Formula	Space group	Functional	Alloy formation enthalpy from the Cm parent compounds Al2InB3Sb6 and Al2InB3As6 [meV/atom]
Al2InB3Sb5As	P1	PBEsol	-38.53